Calculated properties

[DFT-PBE] Ta2Mo3Co3 [Amm2], at 3 GPa: volume = 14.3 Å³/atom